When a neutral Rh-on-Ru antisite defect in Zr3RuRh2 in P4/mmm (24-site supercell) is calculated with optB86b-vdW, the density of states within about 0.4 eV of the Fermi level is 0.863 states/eV per atom.
We ran r2SCAN meta-GGA on Hf2Ta5C7 in R-3m and found that its density of states within about 0.4 eV of the Fermi level is 0.269 states/eV per atom.
When Sc4AgZn2In in R-3m is calculated with DFT-LDA, the density of states within about 0.4 eV of the Fermi level is 0.922 states/eV per atom.
When Te-site I (site 1 of 2) in mitrofanovite Pt3Te4 in R-3m (sublattice concentration 1/16) is calculated with r²SCAN+D3(BJ)-ATM, the density of states within about 0.4 eV of the Fermi level is 0.327 states/eV per atom.
When Pd5Al2 in C2/c is calculated with HSE06 hybrid DFT, the density of states within about 0.4 eV of the Fermi level is 0.260 states/eV per atom.
We ran vdW-DF3-opt2 on a neutral Ti-on-Ni antisite in TiNiAl2 in P4/mmm (32-atom cell) and found that its density of states within about 0.4 eV of the Fermi level is 0.637 states/eV per atom.
We ran OFR2 on TiNb3CN3 in Pm-3m and found that its density of states within about 0.4 eV of the Fermi level is 0.470 states/eV per atom.
When Zn substituting for Al (next to 6 Al, 2 Fe and 4 La) in LaFeAl4 in Pmma (1 in 16) is calculated with r2SCAN meta-GGA, the density of states within about 0.4 eV of the Fermi level is 0.603 states/eV per atom.
We ran r²SCAN+D3(BJ) on a neutral vacant Y site (site 1 of 2) in CaY2ZrP4 in P2/m (32-site supercell) and found that its density of states within about 0.4 eV of the Fermi level is 0.320 states/eV per atom.
When neutral interstitial Ti in Ti8CO4 in P-4m2 (26-site supercell) is calculated with MS-PBEl, the density of states within about 0.4 eV of the Fermi level is 0.549 states/eV per atom.
When Ru-site Au (site 8 of 9) in Ru9Ir7 in P3m1 (with 11.1% gold) is calculated with rev-vdW-DF2, the density of states within about 0.4 eV of the Fermi level is 0.929 states/eV per atom.
We ran r2SCAN meta-GGA on PtNi2Si3 in R3m and found that its density of states within about 0.4 eV of the Fermi level is 0.391 states/eV per atom.
When a neutral vacant Al site in La2Rh4AlGe3 in P-4m2 (40-site supercell) is calculated with r²SCAN+SOC, the density of states within about 0.4 eV of the Fermi level is 0.592 states/eV per atom.
We ran vdW-DF-cx on Ni substituting for Al in C11b Cr2Al in I4/mmm (11.1% Ni) and found that its density of states within about 0.4 eV of the Fermi level is 0.854 states/eV per atom.
We ran r²SCAN+SOC on Ta-site Hf (next to 8 Ta) in Ta7Mo in Cmmm (with 3.57% hafnium) and found that its density of states within about 0.4 eV of the Fermi level is 1.174 states/eV per atom.
When CoSi4 in I4/mmm is calculated with DFT (PBEsol), the density of states within about 0.4 eV of the Fermi level is 0.276 states/eV per atom.